First-principles data

Compound	Case	Functional	ω_harm [1/cm]	Harmonic frequency with H replaced by D [1/cm]
(2×1)-reconstructed Si(001) with all other surface sites left bare	band of the Ge-Cl stretch of Cl bonded to Ge (one mode per cell) at the reacting site before the step H* + Cl* → HCl(g) (at neighbouring atoms of two dimers in one row (Si-H and Ge-Cl)), in-plane cell area of 2.4 nm²	r2SCAN+rVV10	372	372